First-principles data

At the PBEsol+DMFT level, RhAl₈ (space group I4/mmm, tetragonal) shows a largest persistent d-electron local moment in the paramagnet of 0.043 Bohr magnetons, a largest instantaneous d-shell magnetic moment of 1.140 Bohr magnetons and a mass enhancement m*/m of 1.015.
According to r²SCAN-L, NbRu3Ni2Al4 (space group Amm2) (remark: doubtful: it includes the strain energy of another functional's geometry) has an E_f of -0.61 eV atom⁻¹.
According to r²SCAN+D3(BJ)-ATM, ScAuAl (space group P-62c, hexagonal) has an E_f of -0.84 eV atom⁻¹.
According to DFT-PBEsol, SrLaGa2 (space group P21/m) has a wavenumber of the lowest-lying optical phonon at the Brillouin zone centre (negative if imaginary) of 52.01 cm^-1.
According to BEEF-vdW, Sb substituting for P in Rh4SiP (space group R-3m) (1 in 4) has an average DOS within approximately ±0.4 eV of the Fermi level of 0.601 states/eV per atom.
According to DFT-HSE06, Y₃Ir₂NiAl₃ (space group P31m, trigonal) has an average DOS within approximately ±0.4 eV of the Fermi level of 0.491 states/eV per atom.
According to DFT-HSE06, a (001)-oriented surface of LiCdBO₃ (space group P-1, triclinic) (16.5 Å thick film) has an ionisation energy of 6.92 eV.
According to DFT-PBEsol, a sheet of InSiTe3 has an E_vac − E_CBM of 4.35 eV.